First-principles data

The etch step SF4(g) → F (on 1 Zn) + SF3 (on 1 S and 1 Zn) (SF4 breaking its S-F bond) on clean zb ZnS(110) slab (periodic surface cell, 1.22 nm² in area) was studied in r2SCAN+rVV10, where its Bader charge of the reacting S atom at the transition state equals 1.96 e and its Bader charge of the reacting F atom at the transition state equals -0.69 e.